First-principles data

Br at the Σ3 (111)[1-10] symmetric tilt grain boundary in fcc Cu, one solute atom per 0.66 nm² | r2SCAN meta-GGA (remark: only its sign was checked against measurements) | Rice-Wang change in the work of separation per solute atom (negative if embrittling) (solute left where the cleavage finds it): -3.55 eV | change in the work of separation per area (solute left where the cleavage finds it): -0.86 J/m²
Sb_Zn-doped Zn$_2$SnO$_4$ (P$_{4122}$) at 12.5% site fraction, 3.1×10²¹ Sb/cm³, neutral dopants in a periodic supercell, site with 4 O neighbours, lattice fixed at the undoped host's r2SCAN values, site symmetry 2 | r2SCAN meta-GGA (remark: not checked against measurements) | mean nearest-neighbor distance of Sb: 2.127 Å | shortest nearest-neighbor distance of Sb: 2.050 Å | longest nearest-neighbor distance of Sb: 2.205 Å | displacement of Sb from the lattice site: 0.13 Å | mean nearest-neighbor distance of the replaced atom in the undoped host: 1.994 Å | mean linear lattice strain if the cell were freed: 1.645 %
quartz (silica) (P3$_2$21, trigonal), Ge on the Si site paired with B on the Si site, spin-polarized, total moment 1 μB at charge state -2 and 0 μB at charge state -3, not the lowest-energy structure but a metastable one at charge state -3 | DD-r2SCAN (remark: one charge is never the lowest (negative U); the pair isn't bound at some charges; an unsure charge correction) | transition level above valence band (-2/-3): 9.05 eV | transition level below conduction band (-2/-3): 1.53 eV
non-crystalline InGaZnO$_4$ formed by cooling at 3 kelvin per picosecond, defect-free | HSE06 ΔSCF on r2SCAN geometries (remark: such values missed their lab check; a learned potential made the glass) | change in the mean binding-energy difference O 1s less Ga 2p (relative to crystalline β-Ga2O3, mean over 8 quenched samples): -0.25 eV | change in the mean binding-energy difference O 1s less Ga 2p (relative to crystalline β-Ga2O3, lowest of 8 quenched samples): -0.29 eV | change in the mean binding-energy difference O 1s less Ga 2p (relative to crystalline β-Ga2O3, highest of 8 quenched samples): -0.18 eV | scatter (1σ) of the change in the mean binding-energy difference O 1s less Ga 2p (over 8 quenched samples): 0.04 eV | change in the mean binding-energy difference O 1s less In 3d (relative to crystalline In2O3, mean over 8 quenched samples): 0.11 eV | change in the mean binding-energy difference O 1s less In 3d (relative to crystalline In2O3, lowest of 8 quenched samples): -0.03 eV
bare (010)-oriented β-Ga$_2$O$_3$ surface, Cl atom (bonded to O of the surface) of reacted Cl2 (split into Cl (on O) and Cl (on Ga)), adsorption density 0.73 nm⁻² | HSE06 ΔSCF on r2SCAN+rVV10 geometries (remark: its lab check passed, but had no case like this; the surface is metastable, as it has a lower form; other products may be lower; less sure, as electrons probably drifted into a level that the hole pulls down) | core-level Cl 2p3/2 binding energy (from the vacuum level of the adsorbate-free surface, calibrated to one measured line): 207.50 eV
wurtzite AlN with Ca on 25% of the cation sites and Sn on 25% of the cation sites, stress-free, one quasi-random Al24Ca12Sn12N48 cell, single domain | r2SCAN+rVV10 (remark: not checked against measurements) | piezoelectric constant e33: 1.62 C/m² | piezoelectric constant e31: -0.63 C/m² | piezoelectric constant e15: -0.39 C/m² | piezoelectric constant e31,f of a clamped film: -1.38 C/m²
In-Ga-Zn oxide (amorphous, 3:2:1 metal atomic ratio), O atom (bonded to 3 In and 1 Ga at 2.05 to 2.20 Å), defect-free quenched configuration #7 | r2SCAN with semicore states (remark: such values missed their lab check; a learned potential made the glass) | quadrupole coupling C_Q of ¹⁷O: -1.97 MHz
aqueous cleavage of the Si-O bond of Si(OH)2-O in the ring Si(OH)2O(SiH2O)3 (a cluster model of SiO2) by HF with HCl, reactants plus 3 explicit H2O, preformed etchant complex conc. 1 M, associative mechanism | B3LYP-D4/C-PCM (remark: this method missed its lab check) | Gibbs energy rise at 25 °C (between the two points that set ωB97M-V's barrier): 62.8 kJ/mol
Ta$_5$N$_6$ (P6$_3$/mcm, hexagonal), Be on the Ta site, most stable of the symmetry-inequivalent sites | PBEsol on r2SCAN geometries (remark: not checked against measurements) | solution energy (against bulk Be and bulk Ta): 0.42 eV
a 2-atom Re cluster on bare monoclinic HfO2(-111), unreacted with the surface | r2SCAN+rVV10 (remark: this method missed its lab check; rests on an intact structure that is metastable against reacting with the surface; the heaped form may be barely stable, or a saddle) | energy of the heaped or upright form less the flat-lying form: 0.96 eV
near-interfacial oxygen vacancy in the Al$_2$O$_3$/Si(001) system, 6.7 Å into the amorphous Al2O3 from interface 1, the upper (001) face of Si against Al2O3, total charge +1, reaction: H in the O vacancy → the vacancy + H on a nearby anion | r2SCAN meta-GGA (remark: one path at one site in one model; not checked against measurements) | forward barrier: 2.37 eV | reverse barrier: 0.21 eV | reaction energy (final less initial state): 2.16 eV
the reaction SiH2I2* → SiH2I* + I* on Si-terminated NbSi2(10-12) precovered with 7.8 CH3O per nm², 1.53 nm² cell | RPBE//rev-vdW-DF2 (remark: not checked against measurements; the surface itself rearranges; it may split as it lands; the layer rearranges into a higher form than its reference, and a lower one may exist; an adsorbed state may be short-lived) | reaction energy (each species adsorbed separately): 2.25 eV